Within GLLB-SC, a sheet of alpha-MgCl2 in R-3m (1 layer) is found to have an electron effective mass of 0.42 electron masses.

Within DFT (PBE), a (100)-oriented Cu2 Mn1 Sn1 surface in Ama2, orthorhombic (4.3 Å slab) (remark: not the ground state) is found to have a magnetic moment of 1.0 μB per atom.

An atomically thin sheet of ordered Al0.5Ga0.5Se0.5S0.5 was studied in HSE06 hybrid DFT, where its calculated band gap equals 2.7 eV.

Within r2SCAN meta-GGA, a neutral vacancy on the silicon sublattice (site 3 of 5) in ordered Si2.5Ge0.5C2 in Cm, monoclinic (supercell of 30 atoms) is found to have a density of states within about 0.4 eV of the Fermi level of 0.200 states/eV per atom.

A neutral C vacancy (site 5 of 6) in SnSiC2 in P3m1 (36-atom cell) was studied in DFT (PBEsol), where its mean outward shift of the defect site's first shell of neighbours equals -0.008 Å and its largest shift of a host atom equals 0.431 Å.

Pb1 Sn1 Ta6 in Pm-3, cubic was studied in DFT (PBEsol) (remark: doubtful: the average over energy may be far from the value at the Fermi level itself, and can even change the other way), where its density of states within about 0.4 eV of the Fermi level equals 0.888 states/eV per atom.

As2 Co2 Sr1 in I4/mmm, tetragonal was studied in DFT (PBEsol), where its formation energy equals -0.6 eV per atom.

An atomically thin sheet of ordered Hf0.5Ti0.5SSe in Pm, monoclinic (1L) was studied in r2SCAN+rVV10 (remark: doubtful: it includes the strain energy of another functional's geometry), where its formation energy equals -1.5 eV per atom.

Neutral antisite magnesium on the zinc sublattice (site 3 of 3) in ordered Mg0.4Zn0.6S in Cm, monoclinic (30-atom host supercell, chemical potentials taken from the elemental phases) was studied in DFT (PBE) (remark: doubtful: it includes the strain energy of another functional's geometry), where its formation energy equals -1.2 eV.

Within DFT-LDA, the (110) surface of ZrTiN2 in P4/mmm (4.4 Å film) is found to have a density of states within about 0.2 eV of the Fermi level of 0.522 states/eV per atom.

a (010)-oriented Ge2 Nb1 Ti1 surface in Cmmm, orthorhombic (4.7 Å slab) was studied in RPBE, where its density of states within about 0.2 eV of the Fermi level equals 0.663 states/eV per atom.

Measurements on Ni (Fm-3m) find a vacancy formation energy of 1.8 eV (monovacancy formation enthalpy, positron annihilation). A neutral Ni vacancy in Ni in Fm-3m (27-atom cell, from the pure elements) was studied in MACE-MPA-0 (machine-learned potential), where its formation energy equals 1.6 eV.